First-principles data

[r2SCAN+SOC] In3AlAs3Sb (space group Pmm2), P substituting for Sb, 1 in 4: calculated widest band gap in the vicinity of the Fermi level = 0.384 eV, calculated E_LUMO − E_HOMO = 0.384 eV
[WC] InAl₂AsSb₂ (space group Imm2, #44): E_f = -0.20 eV per atom